{"formula": "Al8Ga28N36:Be", "xc": "VASP (HSE06 on PBE+U geometries)", "defect level above the VBM [eV]": 0.6205, "classical barrier for hole capture [eV]": 0.000700, "log10(cp) [cm³/s]": -4.47, "temperature of the DLTS peak [K]": 244}
{"formula": "Ga34In2N36:(Cd–P)", "xc": "VASP (PBE+U)", "defect level above the VBM [eV]": 1.007, "temperature of the DLTS peak [K]": 576, "photoluminescence (PL) transition energy [eV]": 1.78, "radiative capture coefficient for electrons [10⁻¹³ cm³/s]": 0.400}
{"formula": "Ba in a 10 nm thick Ga20In16N36 layer", "xc": "HSE06 with charge correction, with the valence edge from PBE+U shifted to HSE06", "defect level above the VBM [eV]": 1.100}
{"formula": "C–Si in Al24Ga12N36", "xc": "VASP (PBE+U)", "defect level above the VBM [eV]": 0.7196, "classical barrier for hole capture [eV]": 0.0380, "temperature of the DLTS peak [K]": 349, "radiative capture coefficient for electrons [10⁻¹³ cm³/s]": 3.20}
{"formula": "Sr–O in 30 nm of Ga20In16N36", "xc": "VASP (PBE+U)", "defect level above the VBM [eV]": 0.3140, "activation energy for electron capture [eV]": 0.709, "log₁₀ of the SRH-limited carrier lifetime [s]": -4.60}
{"formula": "Ca in Ga32In4N36", "xc": "VASP (PBE+U)", "defect level above the VBM [eV]": 0.6000, "classical barrier for hole capture [eV]": 0.0179, "log10(cp) [cm³/s]": -5.64, "radiative capture coefficient for electrons [10⁻¹³ cm³/s]": 0.116}
{"formula": "Be in a 6 nm thick Ga22In14N36 layer", "xc": "VASP (PBE+U)", "defect level above the VBM [eV]": 0.7638}
{"formula": "Al32In4N36:(Na–S)", "xc": "HSE06 with charge correction, and PBE+U band edges corrected to HSE06", "defect level above the VBM [eV]": 1.576}
{"formula": "Al16Ga20N36:As", "xc": "VASP (PBE+U)", "defect level above the VBM [eV]": 0.4240, "classical barrier for hole capture [eV]": 0.0212, "log10(cp) [cm³/s]": -6.27, "temperature of the DLTS peak [K]": 199}
{"formula": "Hg in 10 nm of Ga18In18N36", "xc": "HSE06 with charge correction", "defect level above the VBM [eV]": 0.7598}
{"formula": "Al4Ga32N36:Ca", "xc": "VASP (PBE+U)", "defect level above the VBM [eV]": 0.8025, "log10(cp) [cm³/s]": -6.06, "temperature of the DLTS peak [K]": 353, "photoluminescence (PL) transition energy [eV]": 2.24}
{"formula": "Zn–O in Al9Ga27N36", "xc": "VASP (PBE+U)", "defect level above the VBM [eV]": 0.07915, "log10(cp) [cm³/s]": -6.94, "temperature of the DLTS peak [K]": 43.9, "radiative capture coefficient for electrons [10⁻¹³ cm³/s]": 7.90}
{"formula": "GaN:As", "xc": "VASP (PBE)", "defect level above the VBM [eV]": 0.1627, "classical barrier for hole capture [eV]": 0.00124, "photoluminescence (PL) transition energy [eV]": 2.94, "radiative capture coefficient for electrons [10⁻¹³ cm³/s]": 9.68}
{"formula": "Al9Ga27N36:Cd", "xc": "VASP (PBE)", "defect level above the VBM [eV]": 0.4777, "log10(cp) [cm³/s]": -7.08, "temperature of the DLTS peak [K]": 241, "radiative capture coefficient for electrons [10⁻¹³ cm³/s]": 1.55}
{"formula": "C in AlN", "xc": "HSE06 with charge correction, and PBE+U band edges corrected to HSE06", "defect level above the VBM [eV]": 1.693}
{"formula": "Be in a 10 nm thick Al9Ga14In13N36 layer", "xc": "VASP (HSE06 on PBE+U geometries)", "defect level above the VBM [eV]": 0.8593, "log₁₀ of the SRH-limited carrier lifetime [s]": -6.41, "log₁₀ IQE at 10 A/cm² [%]": 1.87}